First-principles data

Q: What does hybrid DFT (HSE06) give for monoclinic CdSn2Br6 (C2/m, monoclinic)?
A: The computed Eg is 3.23 eV.

Task: estimate the r2SCAN+rVV10 result for orthorhombic RbAgZnSb4 (F222, orthorhombic).
Answer: ΔEf -0.13 eV atom⁻¹